* ordered In0.25Ga0.75Te(01-15) surface in R3m: r2SCAN+rVV10 (remark: may be polar) surface energy 0.42 J m-2
* Zr2N in I4_1/amd: DFT-r2SCAN bulk modulus B0 169 GPa
* ScHf5N5 in C2/m, neutral v_{N} center, in the nitrogen-rich limit: DFT-r2SCAN formation energy E_f 4.00 eV
* Na2Mg7Sn2As8 in P-4m2: r2SCAN+rVV10 G 26 GPa, E-modulus 66 GPa
* Ti2GaAl5Ge(0 0 1) surface in I-4m2: the study of adsorption in HSE06 (starting from r2SCAN's structures) Cl adsorption energy (HSE06) -0.84 eV
* CsBH4 in F-43m: r2SCAN+rVV10 volume per atom 15.9 A^3/atom
* MgMoO3 in P-1: r2SCAN+U theoretical density 5.10 g/cc, signed distance to the hull of all other phases (positive above) 54 meV atom⁻¹
* Gd2O3 in R-3m: DFT-r2SCAN magnetic energy difference ΔE = E_other − EFM (lowest-energy other order) -5 meV per magnetic atom
* Hf3CoCu3Si2 in P-62m, face: (0 0 1): r2SCAN+rVV10, with faces that a learned potential relaxed and DFT didn't formation energy of a 5 nm nanoparticle from MLIP-relaxed slabs (no DFT relaxation) -0.217 eV per atom
* Sr3SnO5 in Imma, (011) surface: DFT-r2SCAN surface energy 1.07 J m-2
* Ti7CuC6N2 in Fm-3m: DFT-r2SCAN volume per atom 9.9 A^3/atom
* Sr3ZnTe4 in P-42_1c: DFT-HSE06 magnetic moment 0.00 μB per atom